At the r2SCAN level, AlNi2Zr2Sb (space group I-42d) shows an average Bader volume per Zr atom of 15.0 Å3, an average Bader volume per Ni atom of 20.6 Å3, an average Bader volume per Al atom of 12.1 Å3 and an average Bader volume per Sb atom of 25.9 Å3.

At the r2SCAN+rVV10 level, BaAgAuTe2 (space group Cmme) shows an average Bader volume per Ag atom of 21.1 Å3, an average Bader volume per Ba atom of 28.5 Å3, an average Bader volume per Au atom of 26.3 Å3 and an average Bader volume per Te atom of 36.3 Å3.

At the r2SCAN level, ZnNi3Ce2Si4 (space group P-4m2) shows an average Bader volume per Ce atom of 18.8 Å3, an average Bader volume per Ni atom of 14.5 Å3, an average Bader volume per Zn atom of 13.7 Å3 and an average Bader volume per Si atom of 15.7 Å3.

At the r2SCAN+rVV10 level, Ac3ONSe2 (space group C2/m) shows an average Bader volume per Ac atom of 25.0 Å3, an average Bader volume per O atom of 16.3 Å3, an average Bader volume per N atom of 18.3 Å3 and an average Bader volume per Se atom of 36.9 Å3.

According to r2SCAN, alpha′-InAg3 has an average Bader volume per Ag atom of 18.3 Å3 and an average Bader volume per In atom of 18.4 Å3.

According to r2SCAN, CuSr2O4 (space group I4/mmm) has an average Bader volume per Sr atom of 15.9 Å3, an average Bader volume per Cu atom of 6.9 Å3 and an average Bader volume per O atom of 13.0 Å3.

At the r2SCAN level, AlCrGe (space group Fdd2) shows an average Bader volume per Cr atom of 13.6 Å3, an average Bader volume per Al atom of 9.9 Å3 and an average Bader volume per Ge atom of 20.6 Å3.

At the r2SCAN level, BaCu2Sn (space group R-3m) shows an average Bader volume per Ba atom of 30.5 Å3, an average Bader volume per Cu atom of 18.9 Å3 and an average Bader volume per Sn atom of 31.1 Å3.

According to r2SCAN+rVV10, RbSnGeCl5 (space group C2/c) has an average Bader volume per Rb atom of 27.9 Å3, an average Bader volume per Sn atom of 22.7 Å3, an average Bader volume per Ge atom of 18.9 Å3 and an average Bader volume per Cl atom of 33.3 Å3.

At the r2SCAN level, SnAlS2 (space group R-3m) shows an average Bader volume per Al atom of 4.4 Å3, an average Bader volume per Sn atom of 28.6 Å3 and an average Bader volume per S atom of 25.8 Å3.

At the r2SCAN level, GaMnHf (space group P63/mmc) shows an average Bader volume per Hf atom of 15.6 Å3, an average Bader volume per Mn atom of 15.5 Å3 and an average Bader volume per Ga atom of 19.4 Å3.

At the r2SCAN level, InAg5 (space group Cmmm) shows an average Bader volume per Ag atom of 18.0 Å3 and an average Bader volume per In atom of 18.3 Å3.

According to r2SCAN+rVV10, C18H11N3O2 (space group P1) has an average Bader volume per C atom of 10.3 Å3, an average Bader volume per H atom of 6.2 Å3, an average Bader volume per O atom of 17.1 Å3 and an average Bader volume per N atom of 16.7 Å3.

According to r2SCAN, Pt2Pd5Mn2 (space group P-1) has an average Bader volume per Mn atom of 10.5 Å3, an average Bader volume per Pd atom of 15.4 Å3 and an average Bader volume per Pt atom of 18.2 Å3.

According to r2SCAN, ScNiPt2 (space group P4/mmm) has an average Bader volume per Sc atom of 9.1 Å3, an average Bader volume per Ni atom of 11.9 Å3 and an average Bader volume per Pt atom of 19.0 Å3.

According to r2SCAN, ZnMn7N2 (space group P4/mmm) has an average Bader volume per Mn atom of 12.2 Å3, an average Bader volume per Zn atom of 17.3 Å3 and an average Bader volume per N atom of 9.4 Å3.